Calculated properties

compound & space group & case & method & remark & result \\
\hline
Zr2Fe3Co(10-17) & R-3m & - & r²SCAN & - & surface energy per unit area 2.42 J m⁻² \\
CsIn2SbSe2(113) & P-4m2 & - & r2SCAN+rVV10 & - & surface energy per unit area 0.42 J m⁻² \\
rhombohedral BiAlO3 & - & - & the study of doping limits (r2SCAN, against HSE06's band edges) & - & p-type Fermi-level pinning energy above the valence-band maximum 1.01 eV; depth of the n-type pinning level below the bottom of the conduction band 1.17 eV \\
K12BaY13SbS25 & R3 & - & HSE06 & - & calculated E_gap 1.97 eV \\
Ti3O4 & I4/mmm & (100) surface & r²SCAN & - & surface energy per unit area 1.08 J m⁻² \\
CsSi3P2 & C2/m & - & r2SCAN+rVV10 & - & enthalpy of formation -0.33 eV/atom \\
NaZnP(0001) & P6_3/mmc & - & r²SCAN & may be polar & surface energy per unit area 0.92 J m⁻² \\
CsW3S7(10-1) & C2 & - & r2SCAN+rVV10 & perhaps lowered by a distortion & surface energy per unit area 0.66 J m⁻² \\
Th2O2S & P-3m1 & - & r²SCAN & - & bulk modulus B0 150 GPa \\
Fe17Pt2 & Fmmm & - & r²SCAN & - & calculated E_gap 0.00 eV \\
Ba3PbSn4O12 & P4mm & - & a fit to the RPA's screening (on r2SCAN's bands) & - & range-separation parameter 1.41 Å⁻¹ \\
YInNHS2(0001) & R-3m & - & HSE06, as a correction to r2SCAN & - & ionization potential from the HSE06 hybrid functional 7.48 eV; EA (HSE06) 4.30 eV \\